Simulation summary

Ga2AlBN4 (Pm), -1% biaxial strain in the (001) plane
functional: GGA-PBEsol
remark: doubtful
orientationally averaged effective hole mass (harmonic average): 0.578 mₑ

Ge2 S5 Sc2 (P-3m1)
functional: r²SCAN+rVV10
orientationally averaged effective hole mass (harmonic average): 0.404 mₑ

YGa2AlN4 (P3m1)
functional: r²SCAN
orientationally averaged effective hole mass (harmonic average): 0.879 mₑ

N2 Nb1 Ta1 (Pc)
functional: GGA-PBEsol
remark: doubtful
orientationally averaged effective hole mass (harmonic average): 0.788 mₑ

Cu1 In1 O8 W2 (P2), -1% uniaxial strain along [001]
functional: GGA-PBE
remark: doubtful
orientationally averaged effective hole mass (harmonic average): 3.004 mₑ

Ge1 O4 Ti1 (Pmmm)
functional: GGA-PBE
orientationally averaged effective hole mass (harmonic average): 1.785 mₑ

BeSeO4 (I-4)
functional: LDA
remark: doubtful
orientationally averaged effective hole mass (harmonic average): 2.426 mₑ

Sr2ZrTiO6 (P4/mmm)
functional: SCAN
remark: doubtful
orientationally averaged effective hole mass (harmonic average): 1.293 mₑ